Computed values

| formula | space group | case | functional | remark | result |
|---|---|---|---|---|---|
| BaPb3S4 | Cmmm | +1.6% uniaxial strain along [010], other dimensions held | r2SCAN | - | energy relative to the unstrained cell 2.668 meV/atom; uniaxial stress, positive in tension 1.827 GPa |
| cubic V | Im-3m | uniaxial strain ε = -0.75% along [111] | MEAM (force field) | - | energy relative to the unstrained cell 0.311 meV/atom; uniaxial stress, positive in tension -0.952 GPa |
| hexagonal BPt2 | P63/mmc | under +1.12% shear between [0001] and [11-20] | PET-OMat-S (machine-learned potential) | - | energy relative to the unstrained cell 0.078 meV/atom; shear stress 0.183 GPa |
| orthorhombic Ga6InP7 | Imm2 | under biaxial strain of +2.4% in the (001) plane | PBEsol | - | energy relative to the unstrained cell 9.312 meV/atom; mean in-plane stress, positive in tension 2.906 GPa |
| rhombohedral LiO6Pb2Sc | R3 | uniaxial strain ε = +1.6% along [11-20] | PBEsol | - | energy relative to the unstrained cell 1.404 meV/atom; uniaxial stress, positive in tension 2.260 GPa |
| monoclinic BiO2 | C2/c | uniaxial strain ε = -0.8% along [100] | vdW-DF3-opt2 | - | energy relative to the unstrained cell 0.448 meV/atom; uniaxial stress, positive in tension -1.069 GPa |
| WO3 | P-421m | +0.75% biaxial strain in the (001) plane | MACE-MPA-0 (machine-learned potential) | doubtful | energy relative to the unstrained cell 0.906 meV/atom; mean in-plane stress, positive in tension 1.307 GPa |
| Ru3Zn | P-6m2 | -1% biaxial strain in the (10-10) plane | PET-OMat-S (machine-learned potential) | - | energy relative to the unstrained cell 3.703 meV/atom; mean in-plane stress, positive in tension -4.357 GPa |
| trigonal Al2NP | P3m1 | under biaxial strain of +0.5% in the (0001) plane | BLYP | - | energy relative to the unstrained cell 0.496 meV/atom; mean in-plane stress, positive in tension 0.996 GPa |
| InGa3N3As | Cm | +3% biaxial strain in the (010) plane | PET-OMat-S (machine-learned potential) | - | energy relative to the unstrained cell 16.21 meV/atom; mean in-plane stress, positive in tension 5.591 GPa |
| tetragonal AgTi4 | I4/mmm | under +1.5% shear between [100] and [001] | EAM (force field) | - | energy relative to the unstrained cell 0.648 meV/atom; shear stress 0.762 GPa |
| Ga2BP3 | P3m1 | +2.4% uniaxial strain along [0001] | PET-OMat-S (machine-learned potential) | - | energy relative to the unstrained cell 6.081 meV/atom; uniaxial stress, positive in tension 4.578 GPa |
| sphalerite-type CdTe | - | +4.5% strain along [110], no Poisson relaxation | SCAN+rVV10 | - | energy relative to the unstrained cell 12.08 meV/atom; uniaxial stress, positive in tension 2.838 GPa |
| hexagonal MgMoN2 | P63/mmc | uniaxial strain ε = +2% along [0001] | BEEF-vdW | - | energy relative to the unstrained cell 5.735 meV/atom; uniaxial stress, positive in tension 9.470 GPa |
| rock salt CTi | - | +1.5% strain along [001], no Poisson relaxation | PET-MAD-S 1.6 (machine-learned potential) | - | energy relative to the unstrained cell 3.337 meV/atom; uniaxial stress, positive in tension 6.857 GPa |
| rhombohedral In2LaO6Sc | R-3 | +1.6% strain along [11-20], no Poisson relaxation | PBEsol | - | energy relative to the unstrained cell 2.693 meV/atom; uniaxial stress, positive in tension 3.574 GPa |
| rhombohedral GaHf2Mn3 | R-3m | under biaxial strain of +1% in the (0001) plane | PET-OMat-S (machine-learned potential) | - | energy relative to the unstrained cell 2.629 meV/atom; mean in-plane stress, positive in tension 2.859 GPa |
| trigonal In4N2PSb | P3m1 | under biaxial strain of -3% in the (0001) plane | HSE06 | doubtful | energy relative to the unstrained cell 16.23 meV/atom |
| SnGe6Si | I-4 | +1% biaxial strain in the (001) plane | GFN1-xTB (tight binding) | - | energy relative to the unstrained cell 1.520 meV/atom; mean in-plane stress, positive in tension 0.982 GPa |
| Rb2AuCuSe2 | C2/m | +2% uniaxial strain along [001] | r2SCAN | - | energy relative to the unstrained cell 1.557 meV/atom; uniaxial stress, positive in tension 0.701 GPa |
| trigonal MgO6Zn5 | P-3m1 | uniaxial strain ε = -0.5% along [0001] | PBEsol | - | energy relative to the unstrained cell 0.179 meV/atom; uniaxial stress, positive in tension -1.180 GPa |
| orthorhombic MoPt2 | Immm | under biaxial strain of -0.8% in the (100) plane | PET-OMat-S (machine-learned potential) | - | energy relative to the unstrained cell 2.997 meV/atom; mean in-plane stress, positive in tension -3.958 GPa |
| Cs2GeCl5I | I4mm | +1.5% biaxial strain in the (110) plane, other dimensions held | PBEsol | - | energy relative to the unstrained cell 1.005 meV/atom; mean in-plane stress, positive in tension 0.320 GPa |
| chalcostibite CuS2Sb | - | uniaxial strain ε = -2.4% along [010] | PBEsol | - | energy relative to the unstrained cell 3.167 meV/atom; uniaxial stress, positive in tension -2.130 GPa |